Calculated properties

1. Pd2Si (space group P-62m), Ag migration by the vacancy mechanism, on Pd's site, paired with a vacancy of Pd: optB86b-vdW on r2SCAN geometries (remark: not checked against measurements; activation energies built on it missed their lab check) migration barrier in all three dimensions 1.38 eV, highest saddle-point energy for solute jumps, relative to the most stable solute–vacancy pair 0.57 eV
2. tantalum(III) nitride (space group P-6m2), interstitial Mn diffusion: PBEsol on r2SCAN geometries (remark: not checked against measurements) migration energy in the (001) plane 3.70 eV, upper bound on the migration barrier for three-dimensional diffusion 3.70 eV, highest saddle-point energy along the Mn diffusion path relative to bulk Mn 11.25 eV